Formula & Symmetry & Case & Functional & Remark & Result \\
\hline
wurtzite magnesium telluride & P63mc & point defect Ge_{Te}, sublattice concentration 1/18 & PBE0 & - & total magnetic moment per cell 2 μB; maximum atom-resolved spin moment 0.557 μB \\
Al2AsSb & Pm & Cd substituting for Al (site 5 of 6), 8.33% Cd & r²SCAN & doubtful: the moment doesn't fit the electron count, so bands are partly filled on this k-mesh & total magnetic moment per cell 0.554 μB; maximum atom-resolved spin moment 0.075 μB \\
Hf2IrO8W & Cmmm & point defect V_{Hf}[0], cell size N_atoms = 24 & PBEsol & - & total magnetic moment per cell 2 μB; maximum atom-resolved spin moment 0.708 μB \\
CaMoO5Si & C2/c & point defect Bi_{Si}, sublattice concentration 1/4 & r²SCAN+D3(BJ)-ATM & - & total magnetic moment per cell 7 μB; maximum atom-resolved spin moment 1.111 μB \\
K3Na3Pt3SbTe5 & Cm & middle pair & r²SCAN+rVV10 & - & total magnetic moment per cell 2 μB; maximum atom-resolved spin moment 0.247 μB \\
gold monoiodide & Cmme & point defect S_{I}, sublattice concentration 1/16 & rVV10 & doubtful: the moment doesn't fit the electron count, so bands are partly filled on this k-mesh & total magnetic moment per cell 0.666 μB; maximum atom-resolved spin moment 0.273 μB \\
gallium monosulfide & R-3m & point defect Mo_{Ga}, sublattice concentration 1/14 & rVV10 & - & total magnetic moment per cell 1 μB; maximum atom-resolved spin moment 0.634 μB \\
Ca2MnTaO6 & P21/m & neutral Ta vacancy, 40-atom cell & r²SCAN+rVV10 & - & total magnetic moment per cell 11 μB; maximum atom-resolved spin moment 2.589 μB \\
tantalum(V) oxide & Cmmm & point defect Te_{Ta}, 12.5% Te doping & HSE06 & doubtful & total magnetic moment per cell 0.000 μB; maximum atom-resolved spin moment 0.000 μB \\
CaAl4O7 & C2/c & C substituting for O (site 1 of 4), 1 in 28 & LDA & - & total magnetic moment per cell 2 μB; maximum atom-resolved spin moment 1.552 μB \\
BeCu2Cl4 & I-42m & neutral Cu interstitial, 35-atom cell & PBEsol & - & total magnetic moment per cell 0.928 μB; maximum atom-resolved spin moment 0.131 μB \\
ordered In0.125Ga0.875P0.875As0.125 & Cm & point defect As_{i}[0], cell size N_atoms = 32 & BEEF-vdW & - & total magnetic moment per cell 0.998 μB; maximum atom-resolved spin moment 0.133 μB \\
RbKAuBi & Ama2 & Sn substituting for Bi, 1 in 8 & mBEEF & - & total magnetic moment per cell 1 μB; maximum atom-resolved spin moment 0.243 μB \\
cubic chromium mononitride & - & point defect Ga_{Cr}, sublattice concentration 1/16 & PBEsol & not the ground state; doubtful & total magnetic moment per cell 29.38 μB \\
HfMgO4Zn & Imma & point defect Zn_{Hf}[0], cell size N_atoms = 28 & optB88-vdW & - & total magnetic moment per cell 1.997 μB; maximum atom-resolved spin moment 0.268 μB \\
Bi2CuO4 & P4/ncc & Zn substituting for Bi, 1 in 8 & r²SCAN+rVV10 & not the ground state & total magnetic moment per cell 3 μB; maximum atom-resolved spin moment 0.621 μB \\
pentavanadium octasulfide & C2/m & point defect Bi_{V} (site 1 of 3), sublattice concentration 1/10 & r²SCAN+D3(BJ) & - & total magnetic moment per cell 16 μB; maximum atom-resolved spin moment 2.003 μB \\
Ca2F11Ni2O & P1 & middle dopant–dopant configuration & PBEsol & - & total magnetic moment per cell 2 μB; maximum atom-resolved spin moment 0.759 μB; pairwise interaction energy ΔE_int (positive = repulsive) -2.552 eV \\
monoclinic InVO4 & C2/m & Ag substituting for In (site 2 of 2), 1 in 4 & optB88-vdW & - & total magnetic moment per cell 2 μB; maximum atom-resolved spin moment 0.680 μB \\
N2Sc4Te3 & Pnma & point defect Cl_{Te} (4-fold site), sublattice concentration 1/12 & MS-PBEl & doubtful: the moment doesn't fit the electron count, so bands are partly filled on this k-mesh & total magnetic moment per cell 0.621 μB; maximum atom-resolved spin moment 0.100 μB \\
ordered PbSe0.5Te0.5 & P4/mmm & point defect P_{Se} (site 1 of 2), sublattice concentration 1/6 & HSE06 & doubtful & total magnetic moment per cell 0.000 μB; maximum atom-resolved spin moment 0.000 μB \\
germanium(IV) selenide & I-42d & point defect Zn_{Ge}, sublattice concentration 1/10 & PBEsol & doubtful: the moment doesn't fit the electron count, so bands are partly filled on this k-mesh & total magnetic moment per cell 1.064 μB; maximum atom-resolved spin moment 0.093 μB \\
NaTCM & P-1 & point defect B_{C} (site 2 of 4), 3.12% B doping & WC & - & total magnetic moment per cell 1 μB; maximum atom-resolved spin moment 0.386 μB \\
C3PbSi2 & P3m1 & point defect V_{C}[0] (site 3 of 6), cell size N_atoms = 36 & PBEsol & doubtful: the moment doesn't fit the electron count, so bands are partly filled on this k-mesh & total magnetic moment per cell 1.068 μB; maximum atom-resolved spin moment 0.119 μB \\